Computed values

compound	system	functional	result
the reactant complex of the gas-phase ligand exchange WH2F4 + AlH3 → WH3F3 + AlH2F	singlet	ωB97X-D3(BJ)	d(Al–F) for the bond formed by the reaction 3.00 Å; Mayer bond order for the aluminum–fluorine bond established in the course of the reaction 0.00
product-side complex on the gas-phase ligand-exchange pathway from InH2F + AlH3 to InH3 + AlH2F	2S+1 = 1	ωB97X-D3(BJ)	d(Al–F) for the bond formed by the reaction 1.66 Å; Mayer bond order for the aluminum–fluorine bond established in the course of the reaction 1.06
entrance-channel complex of the gas-phase Al(CH3O)F2 + CH3OH → Al(CH3O)2F + HF protolysis	2S+1 = 1	ωB97X-D3(BJ)	Al–F separation for the bond that undergoes scission in the reaction 1.67 Å; bond order (Mayer) of the Al–F bond broken on going from reactants to products 1.05; H–O separation for the bond that undergoes scission in the reaction 0.97 Å; bond order (Mayer) of the H–O bond broken on going from reactants to products 0.92; d(Al–O) for the bond formed by the reaction 1.92 Å; Mayer bond order for the aluminum–oxygen bond established in the course of the reaction 0.55
initial complex of MoHF5 with AlH3 on the gas-phase ligand-exchange pathway to MoH2F4 + AlH2F	2S+1 = 1	ωB97X-D3(BJ)	d(Al–F) for the bond formed by the reaction 2.06 Å; Mayer bond order for the aluminum–fluorine bond established in the course of the reaction 0.23